Calculated properties

According to PBEsol, AgInCuSn(100) (Pmn21) (6.2 Å film) has a surface formation energy of 0.79 J/m2.
At the LDA level, Ni2GeSi(001) (P21/m) (5.7 Å film) (remark: doubtful: it includes the strain energy of another functional's geometry) shows a surface formation energy of 1.81 J/m2.
According to revPBE, a (001)-oriented surface of high-temperature clinoenstatite (MgSiO3) (5.0 Å film) (remark: doubtful: it includes the strain energy of another functional's geometry) has a surface formation energy of 0.95 J/m2.
At the SevenNet-l3i5 (machine-learned potential) level, RbCd4As3(11-20) (R-3m) (6.7 Å film) shows a surface formation energy of 0.34 J/m2.
At the r2SCAN level, a (101)-oriented surface of sellaite (MgF2) (10.3 Å film) shows a surface formation energy of 0.92 J/m2.
At the MACE-MPA-0 (machine-learned potential) level, the (100) surface of La2Si3N4O3 (P-421m) (7.8 Å film) shows a surface formation energy of 1.96 J/m2.
According to PBE, the (11-20) surface of Al4P2AsSb (R3m) (10.1 Å film) has a surface formation energy of 0.61 J/m2.
At the PBE level, the (010) surface of HfZrO4 (P21/m) (5.4 Å film) shows a surface formation energy of 1.59 J/m2.
At the PBEsol level, La2CdSnO6(001) (P21/c) (6.0 Å film) shows a surface formation energy of 0.91 J/m2.
According to PBEsol, CeAsS(100) (P4/nmm) (3.9 Å film) (remark: doubtful: it includes the strain energy of another functional's geometry) has a surface formation energy of 0.83 J/m2.
According to PET-MAD-S 1.6 (machine-learned potential), the (10-10) surface of Ta2NbN3 (P-62m) (9.0 Å film) has a surface formation energy of 3.25 J/m2.
At the PBE level, Ba3SrBi2(100) (Immm) (5.3 Å film) shows a surface formation energy of 0.29 J/m2.
According to PBEsol+D3(BJ), rutile GeO2(001) (5.8 Å film) (remark: doubtful: it includes the strain energy of another functional's geometry) has a surface formation energy of 1.73 J/m2.
At the MACE-MPA-0 (machine-learned potential) level, thortveitite-type Cd2As2O7(110) (16.7 Å film) shows a surface formation energy of 0.35 J/m2.
At the PBEsol level, the (100) surface of BaTa2O6 (Pbam) (6.1 Å film) shows a surface formation energy of 0.88 J/m2.
According to LDA, In5P2As2Sb(100) (I-4m2) (6.4 Å film) has a surface formation energy of 0.68 J/m2.
At the LDA level, AlSc2N3(001) (I4/mmm) (13.1 Å film) (remark: doubtful: it includes the strain energy of another functional's geometry) shows a surface formation energy of 1.24 J/m2.
At the PBE+D3(BJ) level, the (001) surface of rock-salt AgBr (Fm-3m) (14.6 Å film) shows a surface formation energy of 0.34 J/m2.
At the PBE level, HfSnO4(100) (P21/m) (11.3 Å film) shows a surface formation energy of 1.09 J/m2.
At the WC level, TiAu4(110) (I4/m) (4.6 Å film) (remark: doubtful: it includes the strain energy of another functional's geometry) shows a surface formation energy of 1.37 J/m2.
According to PBEsol, L12 TaCo3(111) (6.2 Å film) has a surface formation energy of 3.10 J/m2.
According to PBE, FeSi-type RuSi(001) (4.7 Å film) has a surface formation energy of 1.99 J/m2.
At the PET-OMAD-S (machine-learned potential) level, Ru2GeSi(001) (P21) (9.5 Å film) shows a surface formation energy of 2.42 J/m2.
At the WC level, W2MoSi6(001) (C222) (19.8 Å film) (remark: doubtful: it includes the strain energy of another functional's geometry) shows a surface formation energy of 2.28 J/m2.